## MgZnO2, Pmc2₁ phase, with 6.25% of Zn replaced by In (1.3 × 10^21 cm^-3), ordered alloy supercell, periodic charge-neutral doping, pristine r2SCAN lattice constants, SOC not included
r2SCAN meta-GGA results
remark: the same calculation in HSE06 missed its lab check
Fermi level above the valence band edge: 3.471 eV
rise of the absorption edge: 0.826 eV
optical effective mass of the electrons: 0.521 m_e
unscreened plasma energy: 1.87 eV

## amorphous In-Ga-Zn oxide (In:Ga:Zn = 2:1:3), O atom (neighbours Ga at 1.93 Å (which has 4 O), In at 2.08 Å (5 O), In at 2.23 Å (6 O); 1.95 Å from the defect) at an O vacancy (charge +2; the missing O was bonded to 3 In and 1 Zn; nearest metals In at 2.1 Å, In at 2.4 Å, In at 2.7 Å, Zn at 2.8 Å and Zn at 3.4 Å), 1 eV broadening, energy scale calibrated to ZnO's measured peak
r²SCAN with a full core hole results
remark: not checked against measurements; a learned potential made the glass; includes a lasting rearrangement of the glass
peak cross-section of the O K-edge absorption (1st of 4 peaks): 1.09 Mb
peak cross-section of the O K-edge absorption (2nd of 4 peaks): 0.79 Mb
peak cross-section of the O K-edge absorption (3rd of 4 peaks): 0.46 Mb
peak cross-section of the O K-edge absorption (4th of 4 peaks): 0.55 Mb

## baddeleyite (zirconia), complex of Ca replacing Zr and the O vacancy (Ca_Zr–V_O), charge -1, spin 1/2, on the O site with 3 Zr at a mean 2.09 Å, about C1 symmetry, nucleus: Ca with 6 O at 2.19 to 2.36 Å, part of the defect, 4.06 Å from the atom with the most spin
HSE06 hybrid DFT results
remark: the isotropic part lacks core polarization
isotropic ⁴³Ca hyperfine coupling a: -15.7 MHz
axial ⁴³Ca hyperfine coupling b (A∥ = a + 2b): -1.84 MHz

## non-crystalline In–Ga–Zn oxide with [In]:[Ga]:[Zn] = 1:1:4, Zn atom (bonded to 4 O at 1.93 to 2.05 Å), non-defective cell, melt-quench realization 5
LAK on r²SCAN geometries results
remark: such values missed their lab check; a learned potential made the glass
quadrupole coupling C_Q of ⁶⁷Zn: 26.1 MHz

## La-doped layered hexagonal Zn0.67Mg0.33O with charge-compensating cation vacancies (La on 8.33%, vacancies on 4.17% of cation sites), layers held flat, fully relaxed, single Zn26Mg16La4O48 SQS
r2SCAN meta-GGA results
remark: not checked against measurements
energy relative to the wurtzite phase: 80.2 meV per formula unit

## gaseous Li(OAc), name: (acetato)lithium
binary-encounter-Bethe (BEB) theory on Hartree-Fock orbitals with an ωB97M-V threshold results
remark: this method missed its lab check
peak total electron-impact ionization cross section: 8.75 Å²

## pristine molybdenum (110) substrate, C atom (bonded to H, 2 C and Co; one of 3 alike) of intact adsorbed CoCp2, coverage = 0.89/nm2
r²SCAN on r²SCAN+rVV10 geometries results
remark: partly dissociated, with a bond stretched by over 18%
Bader charge of C (ground state): -0.18 e
Bader charge of C (with the core hole, counting its charge): -1.17 e
adsorbate's gain of Bader electrons with the core hole (which overstates the charge transfer): 0.89
range of the initial-state C 1s shifts over the like atoms (highest less lowest): 0.12 eV

## alpha-alumina [R-3c, rhombohedral], complex of Mg replacing Al and Zn replacing Al (Mg_Al–Zn_Al), charge +1, spin 3/2, about C1 symmetry, nucleus: O with 3 Al at 1.87 to 2.06 Å and 1 Mg at 2.33 Å, with the most spin
HSE06 hybrid DFT results
net p spin on the atom (in its PAW sphere): 0.592 electrons

## non-crystalline In–Ga–Zn oxide with [In]:[Ga]:[Zn] = 5:1:6, O atom (bonded to 1 In and 3 Zn; 3.58 Å from the defect) at an O vacancy holding one H (charge -1; as H on metal; the missing O was bonded to 1 In, 1 Ga and 2 Zn; nearest metals Ga at 1.5 Å, Zn at 1.9 Å, In at 2.0 Å, Zn at 2.7 Å and Zn at 2.8 Å)
LAK on r²SCAN geometries results
remark: such values missed their lab check; a learned potential made the glass; it may ionize in a larger cell; metals trap two of the electrons, and in HSE06 such forms are almost never as stable as charge +1
quadrupole coupling C_Q of ¹⁷O: -4.49 MHz

## α-cristobalite SiO2(101) with 4.9 Q3 silanols (single Si-OH) per nm², reaction O-Mn(iPr-amd)* + N2H4 → O-Mn(NHNH2)* + HiPr-amd (co-reactant's ligand exchange; following O-H* + Mn(iPr-amd)2 → O-Mn(iPr-amd)* + HiPr-amd; the grafted Mn is bonded to one O and one OH of the surface; iPr-amd = N,N'-diisopropylacetamidinato), lateral cell area of 1.63 nm²
r²SCAN+rVV10 results
zero-point correction to the activation barrier (from the adsorbed state): -0.13 eV
zero-point correction to the transition-state energy (relative to the separated reactants): -0.03 eV
zero-point correction to the adsorption energy before reaction: 0.11 eV
zero-point correction to the reaction energy (from the separated reactants to the separated products): 0.08 eV

## one Sc atom on free-standing monolayer 1H-WSe2 with a vacancy of one W and three of its Se neighbours (cut from the upper face)
RPBE on r²SCAN+rVV10 geometries results
remark: not checked against measurements; leaving the opening costs more
barrier to pass through the sheet from where it lands (from above): 0.44 eV
barrier to pass through the sheet from where it lands (from below): 0.08 eV

## gallium arsenide, interstitial Pt (Pt_i), charge +1, spin 1/2, about C1 symmetry, nucleus: Pt with 3 As at 2.36 to 2.62 Å and 3 Ga at 2.43 to 2.73 Å, part of the defect, 2.36 Å from the atom with the most spin
PBEsol on HSE06 geometries results
remark: transition-metal guests' couplings missed their lab check; the orbital term is left out, and may be large
axial ¹⁹⁵Pt hyperfine coupling b (A∥ = a + 2b): -54.0 MHz

## F transport along the Σ9 (114) symmetric [1-10]-tilt grain boundary in face-centered cubic Ir
DFT (PBEsol) results
remark: the same calculation in r2SCAN missed its lab check
migration barrier of the pair of substitutional F and a vacancy on Ir sites (along [1-10]): 1.58 eV
migration barrier of the pair of substitutional F and a vacancy on Ir sites (along [22-1]): 3.22 eV
migration barrier of the interstitial F (along [1-10]): 0.27 eV
migration barrier of the interstitial F (along [22-1]): 2.96 eV

## monoclinic IGZO [P2/m, monoclinic], W replacing Ga (W_Ga), Ga and Zn ordered in rows, charge +1, spin 1, about Cs symmetry, nucleus: Zn with 4 O at 1.95 to 2.03 Å, 3.24 Å from the atom with the most spin, mean of 2 alike
HSE06 hybrid DFT results
remark: the isotropic part lacks core polarization
principal ⁶⁷Zn hyperfine value (smallest in size): 6.60 MHz
principal ⁶⁷Zn hyperfine value (middle in size): 6.64 MHz
principal ⁶⁷Zn hyperfine value (largest in size): 7.15 MHz

## cation-substituted wurtzite AlN with 25 Mg and 25 Zr atoms per 100 cation sites and the dopants filling whole columns normal to the basal plane, Al24Mg12Zr12N48 supercell, cell shape and volume relaxed to zero stress
HSE06 on r²SCAN+rVV10 geometries results
remark: this method missed its lab check
calculated band gap (counting any defect levels): 3.67 eV

## amorphous In-Ga-Zn oxide (In:Ga:Zn = 1:2:1), Zn atom (bonded to 4 O; 2.97 Å from the defect) at an O vacancy holding one H (charge -1; as H on metal; the missing O was bonded to 1 In and 2 Ga; nearest metals Ga at 1.9 Å, Ga at 1.9 Å, Zn at 3.0 Å, Ga at 3.1 Å and Ga at 3.2 Å)
LAK on r²SCAN geometries results
remark: such values missed their lab check; a learned potential made the glass; it may ionize in a larger cell; metals trap two of the electrons, and in HSE06 such forms are almost never as stable as charge +1; includes a lasting rearrangement of the glass
quadrupole coupling C_Q of ⁶⁷Zn: -27.7 MHz